First-principles data

When a substitutional In impurity at the N site (InN) in N6Ta5 in P6_3/mcm, No. 193 is calculated with PBEsol on r²SCAN geometries (remark: not checked against measurements), the heat of solution of indium (references: bulk In, N2) is 6.01 eV.

When a substitutional Cu impurity at the Al site (CuAl) in Al2Pt in Fm-3m, No. 225 (rich limits set by the pure elements or spontaneous vacancies, ignoring other compounds) is calculated with r2SCAN meta-GGA (remark: not checked against measurements), the defect formation energy of dissolved Cu, Pt-rich chemical potentials, bulk Cu reference is 0.00 eV and the defect formation energy of dissolved Cu, Al-rich chemical potentials, bulk Cu reference is 1.45 eV.

We ran r2SCAN meta-GGA on N bound to the Si vacancy in Mo3Si in Pm-3n, No. 223 (N next to 4 Mo, one Mo atom moved from its own site to a site of Si, including the vacancy's formation, N taken from NH3 with release of H2, removed Si referred to the pure element) (remark: not checked against measurements) and found that its heat of solution without zero-point correction is 4.94 eV and its ZPE-corrected solution energy is 4.52 eV.

We ran optB86b-vdW on r²SCAN geometries on a substitutional Ti impurity at the Hf site (TiHf) in CHf in Fm-3m, No. 225 (rich limits set by the pure elements or spontaneous vacancies, ignoring other compounds) (remark: not checked against measurements) and found that its defect formation energy of dissolved Ti, Hf-rich chemical potentials, bulk Ti reference is -0.12 eV and its defect formation energy of dissolved Ti, C-rich chemical potentials, bulk Ti reference is -1.54 eV.

When Ca on W's site in WN in Pm-3m (rich limits set by the pure elements or spontaneous vacancies, ignoring other compounds) is calculated with PBEsol on r²SCAN geometries (remark: not checked against measurements), the defect formation energy of dissolved Ca, W-rich chemical potentials, bulk Ca reference is 2.70 eV and the defect formation energy of dissolved Ca, N-rich chemical potentials, bulk Ca reference is 1.61 eV.

We ran HSE06 on r²SCAN geometries on interstitially incorporated Rh in amorphous MgAl2O4 (charge -1, Fermi level at mid-gap, mean over cells' lowest sites) (remark: not checked against measurements; a learned potential made the glass) and found that its solution energy relative to an isolated Rh atom is -0.33 eV.

When an interstitial Sb atom (Sb_i) in MoSi2 in I4/mmm, No. 139 is calculated with optB86b-vdW on r²SCAN geometries (remark: not checked against measurements; may not be converged with the cell's size; it pushes an atom of Si off its site), the dissolution energy of Sb, referenced to bulk Sb is 7.15 eV.

When an interstitial Cl atom (Cl_i) in B2Ti in P6/mmm, No. 191 (most stable site, Cl next to 1 B and 3 Ti, Cl taken from Cl2 gas) is calculated with r²SCAN+rVV10 on rescaled r²SCAN geometries (remark: not checked against measurements), the heat of solution without zero-point correction is 11.88 eV and the solution energy E_sol with r²SCAN ZPE is 11.96 eV.